r2SCAN ΔSCF on r2SCAN+rVV10 geometries run on bare Ru(0001), C atom (bonded to 3 H and N; C-N 1.44 Å; one of 4 alike) of intact adsorbed Sn(NMe2)4, coverage 0.99 per nm² (remark: its lab check passed, but had no case like this; partly dissociated, with a bond stretched by over 18%; at best metastable, as a reacted form is lower) finished: EB(C 1s) (EF = 0, calibrated to one experimental line) = 284.76 eV
ωB97M-V/SMD//B3LYP-D4 run on H₂PO₄⁻-mediated Si–N bond breaking in the Si(NHSiH₃)₂(OH)-NHSiH₃ cluster model of silicon nitride in water, with 3 extra explicit water molecules and 1 M etchant, via an associative route other than the lowest route identified (remark: this method missed its lab check; ωB97M-V's Si-N barriers are far below those from measured etch rates) finished: Gibbs energy of activation at 25 °C taken as the largest increase from the reactants or any preceding minimum = 58.8 kJ/mol
r²SCAN run on Ga₂O₃ (amorphous), O atom (bonded to 3 Ga; 3.62 Å from the defect) at interstitial H (charge -1; as a hydroxyl; nearest metals Ga at 2.4 Å, Ga at 2.4 Å, Ga at 2.8 Å, Ga at 3.0 Å and Ga at 3.3 Å) (remark: not checked against measurements; a learned potential made the glass; metals trap two of the electrons, and in HSE06 such forms are almost never as stable as charge +1; includes a lasting rearrangement of the glass; without the cell's charged background, about 0.2 eV higher per unit of positive charge; with the core hole its sign may differ) finished: initial-state chemical shift of the O 1s binding energy from its mean in the defect-free film = 0.21 eV, defect-induced initial-state shift in the O 1s binding energy of the same atom = 0.18 eV
ωB97M-V//PBE0-D3(BJ) run on gas-phase reaction SiH3(NsBu2) → SiH3 + NsBu2 (remark: not checked against measurements) finished: bond dissociation enthalpy at 298 K = 366.9 kJ/mol, G(products) − G(reactants) at 298 K and 1 bar = 316 kJ/mol, G(products) − G(reactants) at 500 K and 1 bar = 280 kJ/mol, G(products) − G(reactants) at 700 K and 1 bar = 245 kJ/mol
r2SCAN on HSE06 geometries run on quartz (silica) [P3₂21, no. 154], nearest-neighbor Hᵢ–Hᵢ pair, charge -1, spin 1/2, about C2 symmetry, nucleus: O with 2 Si at 1.60 to 1.63 Å, 2.78 Å from the atom with the most spin, mean of 2 alike (remark: this charge is never the stable one; in a test radical the isotropic part was over 25% off the all-electron value) finished: ¹⁷O hyperfine coupling (Axx + Ayy + Azz)/3 = -2.87 MHz, ¹⁷O dipolar hyperfine coupling T (A∥ = a_iso + 2T) = -1.42 MHz
PBE0-D3(BJ)/SMD//B3LYP-D4 run on aqueous cleavage of the Si-Si bond of Si(OH)-Si at a corner of a ten-atom cage cut from silicon and capped with H, as on a (111) face (a cluster model of silicon) by F⁻, 3 additional explicit water molecules, 1 M etchant, associative mechanism (remark: this method missed its lab check) finished: Gibbs energy of activation at 25 °C taken as the largest increase from the reactants or any preceding minimum = 70.0 kJ/mol, lg(k/s⁻¹) per bond from Eyring theory at 25 °C and c(etchant) = 1 mol/L = 0.5
r2SCAN+rVV10 run on amorphous phase of Y₂Si₂O₇, reaction Y-O + HF → Y-F + H-O of one molecule with one Y-O bond, at one 2.19 Å bond picked as typical, with the attacked Y bonded to 7 O, and the leaving O to 1 Si and 2 Y at angles of 97° and 123° to the bond, in the product (remark: a learned potential made the glass; other bonds change too; the molecule falls apart with no barrier; the attacked bond doesn't fully break) finished: net Bader charge of the yttrium atom under attack = 2.28 e, net Bader charge on the departing O = -1.42 e, Bader charge of the molecule-derived F = -0.80 e, Bader charge of the transferred hydrogen = 0.64 e
HSE06 on r2SCAN geometries run on 3C polytype of SiC (F-43m) with boron substituting for 6.25% of the silicon at a dopant density of 3.0×10²¹ cm⁻³, without spin-orbit coupling, periodic arrangement of neutral dopant atoms, undoped bulk r2SCAN cell dimensions (remark: not checked against measurements) finished: valence band maximum minus Fermi energy for the pristine crystal with an equal number of holes in the rigid-band picture = 0.271 eV, rigid-band density of states at the Fermi level of the undoped host at the same hole concentration = 1.5e+22 per eV per cm³
r2SCAN molecular dynamics run on clean (111) surface of copper, one impact of a neutral 25 eV Ne atom, θi = 0° from the normal, aim point 0.1 Å off the topmost Cu, impact parameter b = 0.10 Å (top Cu) and 1.36 Å (Cu, 2.1 Å deep), T_slab = 0 K (remark: not checked against measurements; the pseudopotentials make the closest collision's repulsion too low; one trajectory, not a mean) finished: number of target bonds broken and not re-formed = 0.00
optB88-vdW//rev-vdW-DF2 run on the reaction NHN* → NH* + N* on Mo(321) (remark: not checked against measurements) finished: reaction energy relative to isolated adsorbed species, without coadsorbate interactions = -2.19 eV
HSE run on a Si dangling bond (backed by three C) with added F near the interface of SiO2 on 4H-SiC(11-20), 0.8 Å into the 4H-SiC from interface 2 (remark: one site in one model; the site was built around H, so may be tight; a lower structure may be missing; not checked against measurements) finished: binding energy (positive if bound) relative to interstitial F 5.7 Å into the 4H-SiC (Fermi level at the VBM of 4H-SiC) = 4.24 eV, binding energy (positive if bound) relative to interstitial F 5.7 Å into the 4H-SiC (Fermi level at mid-gap of 4H-SiC) = 6.14 eV, binding energy (positive if bound) relative to interstitial F 5.7 Å into the 4H-SiC (Fermi level at the CBM of 4H-SiC) = 4.50 eV
PBEsol + non-self-consistent spin-orbit coupling on rescaled r2SCAN geometries run on niobium phosphide [I4₁md, no. 109], freestanding nanowire (growth direction [100], diameter 0.49 nm), 4 atoms per unit cell, composition Nb₂P₂, T = 300 K, transport along the wire axis (remark: not checked against measurements; gapped, so only thermal carriers conduct and the value is very unsure) finished: ballistic conductance = 0.271 G₀, ballistic Landauer conductance per cross-sectional area G/A = 0.111 ×10¹⁵ S/m², ratio of ballistic conductance per cross-sectional area to that of the bulk = 1.91, conductivity relative to bulk at the same constant relaxation time = 0.575
r2SCAN-D4//ωB97X-D3(BJ) run on gas-phase dissociative electron attachment e⁻ + tBuNH2 → tBu⁻ + NH2, parent molecule: tert-butylamine (remark: not checked against measurements) finished: thermodynamic threshold energy at 0 K = 3.42 eV
scalar-relativistic MP2 run on isolated Mo⁰–Sn⁰ atom pair, lowest-energy state found, with respect to the isolated atoms (remark: not checked against measurements) finished: interatomic potential at 0.4 Å = 5702.5 eV, interatomic potential at 0.45 Å = 4079.4 eV, interatomic potential at 0.5 Å = 3024.9 eV, interatomic potential at 0.6 Å = 1739.3 eV, interatomic potential at 0.7 Å = 1012.5 eV, interatomic potential at 0.8 Å = 596.2 eV
rev-vdW-DF2 run on individual oxygen atom on otherwise adsorbate-free W₂N(001) with a tetragonal β-Mo₂N-type lattice (remark: the surface is metastable, as it has a lower form) finished: shortest interatomic distance to W at the top of the lowest hopping barrier = 1.98 Å, adatom height at the transition state of the easiest hop, relative to the clean surface's outermost atom = 0.94 Å, atoms-in-molecules (AIM) charge at the saddle point of the minimum-barrier hop = -1.07 e, absolute Hirshfeld spin moment of the adatom at the saddle point of the easiest hop = 0.00 Bohr magnetons
HSE06+rVV10 on r2SCAN+rVV10 geometries run on 1T-SnS₂ monolayer, free-standing, with one top-side S point vacancy and one Mo atom (remark: the same calculation in r2SCAN+rVV10 missed its lab check; may not be converged; the highest hop lies on one face, not in the crossing) finished: transition-state energy for penetration relative to the free atom = -3.15 eV, transition-state energy for passing through the sheet, relative to an adatom on the pristine sheet = 0.38 eV
optB88-vdW//r2SCAN+rVV10 run on clean tungsten (110) surface, reaction MoCl5 → MoCl4* + Cl* at a full inhibitor layer of bis(dimethylamino)dimethylsilane (bound by SiMe2(NMe2)2 → SiC4H12N* + C2H6N*; 1.3 per nm²), less one molecule per cell,, surface cell area 1.48 nm² (remark: not checked against measurements) finished: transition-state energy referenced to the reactants at infinite separation = -5.58 eV, activation barrier relative to the adsorbed state = 0.40 eV, TS energy on the inhibited surface relative to that on the uninhibited surface, each at its best site = 0.41 eV, adsorbed-product state energy with respect to the isolated reactants = -5.88 eV
TASK run on vacant O site near the boundary between non-crystalline HfO₂ and non-crystalline InGaZn₄O₇, d_int = 5.4 Å (in a-HfO₂, from interface #1) (remark: one site in one model; one charge is only metastable; the glass itself may hold the carrier; the same calculation in HSE06 missed its lab check) finished: trap energy ET − EV for the +1/0 transition, with respect to the a-InGaZn₄O₇ valence band = 3.04 eV
TASK run on an N vacancy near the interface of Si3N4 on the polar faces of GaN, 1.2 Å into the amorphous Si3N4 from interface 1, the Ga face, (0001), of GaN against Si3N4, at a site bonded to 1 Ga + 2 Si (remark: one site in one model; shallow levels aren't counted) finished: equilibrium charge state with EF = E_VBM of GaN = 3 e, q(EF = E_CBM), GaN = -1 e
r2SCAN with HSE06 band edges run on ferroelectric orthorhombic zirconia, Nᵢ, under the most favourable growth conditions for the dopant, Δμ_N = -1.03 eV relative to the elemental phase (remark: a lower state may be missing; not checked against measurements) finished: energy of formation for net charge +3 with the electron chemical potential at the VBM = 0.55 eV, energy of formation for net charge +2 with the electron chemical potential at the VBM = 1.99 eV, energy of formation for net charge +1 with the electron chemical potential at the VBM = 3.41 eV, energy of formation for net charge 0 with the electron chemical potential at the VBM = 5.49 eV, energy of formation for net charge -1 with the electron chemical potential at the VBM = 8.22 eV, energy of formation for net charge -2 with the electron chemical potential at the VBM = 12.20 eV
ωB97M-V//PBE0-D3(BJ) run on gas-phase reaction Al(dmap)Cl2 → AlCl2 + dmap, dmap: 1-dimethylamino-2-propoxide (remark: not checked against measurements) finished: molar reaction enthalpy at 298 K = 607.8 kJ/mol
LAK ΔSCF on r2SCAN geometries run on reduced-density amorphous InGaZnO₄ (ρ = 5.24 g cm⁻³), O atom (of a hydroxyl; neighbours Zn at 1.96 Å (which has 4 O), In at 2.13 Å (5 O); H at 0.966 Å; 0.97 Å from the defect) at interstitial H (charge +1; as a hydroxyl; nearest metals Zn at 2.5 Å, In at 2.7 Å, Ga at 3.2 Å, Ga at 3.4 Å and Zn at 3.5 Å) (remark: a learned potential made the glass; without the cell's charged background, about 0.2 eV higher per unit of positive charge) finished: O 1s chemical shift in binding energy, referenced to the average of all O sites in the defect-free film = 1.67 eV
RPBE on r2SCAN+rVV10 geometries run on one Au atom on free-standing graphene with a N-substituted C monovacancy (3 N atoms replacing the rim atoms) (remark: the same calculation in r2SCAN+rVV10 missed its lab check) finished: depth of the deepest binding site below the free-atom energy (positive if bound) = 0.63 eV, transition-state energy for penetration relative to the free atom = 2.80 eV, energy at the global minimum site vs. adatom on the pristine sheet = -0.84 eV, transition-state energy for passing through the sheet, relative to an adatom on the pristine sheet = 2.59 eV
r2SCAN with HSE06 band edges run on B-niobium pentoxide, Sn_Nb, Δμi = 0 for all elements, relative to the elemental phases (remark: not checked against measurements) finished: ΔHf (EF = E_VBM + Eg/2) = 5.07 eV, equilibrium charge state for a mid-gap Fermi level = -1 e